First-principles data

Within M06-SX, GeS2Se2Si in C2/m, no. 12 ((1,1) superlattice) is found to have a calculated E_gap of 2.86 eV.

Within M06-SX, wurtzite MgO in P63mc is found to have a calculated E_gap of 5.49 eV. Experiment gives MgO (rock-salt, Fm-3m) a band gap of 8.0 eV (approximate value).